DFT results

Compound; Space group; System; Method; Remark; Sharvin conductance per unit width with E_F shifted by -0.2 eV [G₀/nm]; Sharvin conductance per unit width with E_F shifted by -0.1 eV [G₀/nm]; Sharvin conductance per unit width with E_F shifted by +0.1 eV [G₀/nm]; Sharvin conductance per unit width with E_F shifted by +0.2 eV [G₀/nm]
orthorhombic NiSi; Pnma, orthorhombic; freestanding (010) thin film (t = 1.17 nm), 7 atomic layers, with 3.5 F atoms/nm² adsorbed in an ordered layer on the top face, 300 K, current along [100]; PBEsol on rescaled r2SCAN geometries; not checked against measurements; 7.14; 7.75; 8.98; 8.57
cubic Mo; Im-3m, cubic; freestanding (110) thin film (t = 0.45 nm), 2 atomic layers, 300 K, current along [001]; r²SCAN; not checked against measurements; 10.9; 11.0; 10.8; 11.1